First-principles data

compound & case & theory & remark & result \\
\hline
La-doped wurtzite Ga0.75Sc0.25N with La on 16.7% of cation sites & fully relaxed, single Ga28Sc12La8N48 SQS & r2SCAN+rVV10 & the same calculation in HSE06 missed its lab check & calculated E_gap (counting any defect levels) 1.93 eV \\
a free-standing (100) film of 6 cation layers cut from antipolar orthorhombic (Pbca) HfO2 & indexed on a 10.0 × 5.2 × 5.0 Å cell, at +1.5% biaxial strain, bare & r2SCAN on r2SCAN+rVV10 geometries & not checked against measurements; it may have no barrier to the lower form; only metastable & γ_surf (mean of both faces, relative to the equally strained crystal) 2.02 J/m2; total energy referenced to the zero-strain bulk monoclinic phase (space group P21/c) 627.0 meV per cation; size of the vacuum-level shift from one face to the other 0.00 eV \\
WCl6* on Si-terminated t-WSi2(112) & - & detailed balance with unit sticking on optB88-vdW//rev-vdW-DF2 & the same calculation in rev-vdW-DF2 missed its lab check on binding energies; some starts fell apart, so it may be short-lived & log10(k_des/s⁻¹) at 200 °C -9.2; log10(k_des/s⁻¹) at 300 °C -4.9; log10(k_des/s⁻¹) at 400 °C -1.9 \\
Al + Sr system (two neutral atoms in free space) & lowest state identified, atoms colliding head-on, vs. initial relative kinetic energy & scalar-relativistic MP2 & not checked against measurements & distance of closest approach r0 at E = 1000 eV 0.505 Å; distance of closest approach r0 at E = 3000 eV 0.3295 Å \\
Ni(100) surface carrying 1.0 adsorbed sulfur atoms per nm², with no termination before adsorption & A = 0.96 nm² per surface cell & r2SCAN+rVV10 & from a provisional projection & S-Ni ICOHP (avg.), added S attached to 4 Ni -2.40 eV; mean ICOBI per S–Ni bond, added S with 4 Ni neighbors 0.37 \\
the reaction Ti(NH3)Cl* → Ti(NH2)Cl* + H* on N/Ti-terminated TiN(100) & - & optB88-vdW//rev-vdW-DF2 & the same calculation in rev-vdW-DF2 missed its lab check & intrinsic activation energy of the surface step, from the adsorbed reactant 0.44 eV \\
clean Si-Co-Si trilayer-terminated CoSi2(111) & C atom (bonded to H and 2 C; one of 3 alike) of intact adsorbed pyridine, adsorbate coverage of 0.91 per nm² & PBEsol ΔSCF on r2SCAN+rVV10 geometries & its lab check passed, but had no case like this & C 1s binding energy (referenced to the Fermi level, calibrated to one measured line) 285.00 eV \\
gaseous GaPhCl2⁻ & doublet, anion of: dichloro(phenyl)gallium & ωB97X-D3(BJ) & - & Ga–C distance (center to ligand) 2.010 Å; Ga–Cl distance (center to ligand) 2.270 Å; smallest ∠(C–Ga–Cl) 106 °; θ_max(C–Ga–Cl) 107 °; angle Cl-Ga-Cl 108 ° \\